| crystal | space group | system | functional | remark | result |
|---|---|---|---|---|---|
| AlPt3 | I4/mcm | Fe(Al) defect, 1 of 8 replaced | r²SCAN | - | electronic density of states near the Fermi level (within about 0.4 eV) 0.513 states/eV per atom; electron spin polarization in an energy window around E_F -0.22 %; maximum local spin moment 3.654 μ_B |
| TaCrN | P31m | (10-10) surface, 4.4 Å film | HSE | - | magnetic moment 0.88 μ_B/atom |
| C3CrMoNW2 | P1 | - | PET-OMat-S (machine-learned potential) | - | transverse wave speed c_T in a polycrystalline solid 4.431 km s⁻¹; Θ_D (elastic) 679.2 K |
| MnNSiY(100) slab | P4/nmm | 7.2 Å thick | HSE | doubtful: it includes the strain energy of another functional's geometry | γ_surf 1.47 J/m2 |
| O6Si2Ti | Cc | - | HSE | doubtful: it includes the strain energy of another functional's geometry | energy relative to the composition-weighted average of SiO2 and TiO2 in their C2/c forms 9.090 meV/atom |
| Cu2O5Y2(100) slab | C2/m | 5.7 Å thick | HSE | - | calculated E_gap 0.00 eV |
| digallium pentatelluride (Ga2Te5) | I4/m | - | PET-OMat-S (machine-learned potential) | - | heat of formation -0.25 eV/atom |
| HgZn2Se2Te | P3m1 | - | GGA-PBEsol | - | bulk modulus 54 GPa |
| AgCu9 | Cmmm | (100) surface, 7.3 Å film | r²SCAN+SOC | - | workfunction 4.49 eV |
| LaGaGe | P3m1 | Cu substituting for Ga, 1 in 8 | WC | doubtful: it includes the strain energy of another functional's geometry | substitution energy E_sub 0.23 eV |
| Ge2BiSbTe6 | Cm | - | GGA-PBEsol | - | electronic density of states near the Fermi level (within about 0.4 eV) 0.370 states/eV per atom; energy relative to the composition-weighted average of GeBiTe3 and GeSbTe3 in their C2/m forms 1.049 meV/atom |
| CoCu5Ti6(010) slab | Cmm2 | 19.4 Å thick | EAM (force field) | - | γ_surf 1.51 J/m2 |
| F6FrOs(11-20) slab | R-3 | 12.1 Å thick | HSEsol | - | magnetic moment 0.38 μ_B/atom |
| CoIr2Mn(100) slab | I-4m2 | 5.5 Å thick | GGA-PBEsol | doubtful | electronic density of states near the Fermi level (within about 0.2 eV) 1.360 states/eV per atom; electron spin polarization in an energy window around E_F -1.72 %; maximum local spin moment 3.385 μ_B |
| NiPdSnZr | F-43m | v(Zr)× defect, pure-element reservoirs, 32-atom supercell | GGA-PBEsol | - | formation enthalpy 2.52 eV |
| In6YZr5(001) slab | Immm | 20.0 Å thick | GGA-PBEsol | - | γ_surf 1.46 J/m2 |
| Ga2PdY | Cmcm | - | vdW-DF3-opt1 | doubtful: it includes the strain energy of another functional's geometry | heat of formation -0.84 eV/atom |
| Pt3Zn2 | R-3m | (10-11) surface, 7.3 Å film | GGA-PBEsol | - | electronic density of states near the Fermi level (within about 0.2 eV) 0.604 states/eV per atom |
| Ti4BiSb3 | R3 | - | vdW-DF-C09 | doubtful: it includes the strain energy of another functional's geometry | energy relative to the composition-weighted average of TiBi and TiSb in their P213 forms 5.489 meV/atom |
| CoCu3Ni(11-20) slab | R3m | 5.0 Å thick | SOGGA | - | electronic density of states near the Fermi level (within about 0.2 eV) 0.999 states/eV per atom; electron spin polarization in an energy window around E_F -54.43 %; maximum local spin moment 1.867 μ_B |
| Te2Y6Zn | P-62m | - | r²SCAN | - | electronic density of states near the Fermi level (within about 0.4 eV) 1.165 states/eV per atom |
| HfMo9Ti2 | Immm | - | PET-MAD-S 1.6 (machine-learned potential) | - | heat of formation -0.13 eV/atom |
| Al4BaZn3 | P4/mmm | Ga(Al) defect, 1 of 16 replaced | GGA-PBEsol | - | substitution energy E_sub -0.13 eV |
| TaNb2Ru5 | Pbam | Zr substituting for Ta, 1 in 4 | r²SCAN | - | electronic density of states near the Fermi level (within about 0.4 eV) 0.535 states/eV per atom |